Computed values

β-Sn in I41/amd, -3.6% uniaxial strain along [100] by PET-OMat-S (machine-learned potential) (remark: without LO-TO splitting) -> highest-frequency Γ mode without LO–TO splitting 114 cm-1; vs experiment: unstrained Sn (β-Sn, I41/amd): highest zone-centre phonon = 132.5 cm⁻¹ (Γ5 mode, neutron scattering)
cubic TiIrCu4 in F-43m, No. 216 by PET-MAD-S 1.6 (machine-learned potential) (remark: without LO-TO splitting) -> highest-frequency Γ mode without LO–TO splitting 391 cm-1
tetragonal In2GaAl2Sb5 in I-4m2, No. 119 by SevenNet-l3i5 (machine-learned potential) (remark: without LO-TO splitting) -> highest-frequency Γ mode without LO–TO splitting 273 cm-1
Cs2MoF5 in P4/mmm by DFT-LDA (remark: not the ground state; without LO-TO splitting) -> highest-frequency Γ mode without LO–TO splitting 553 cm-1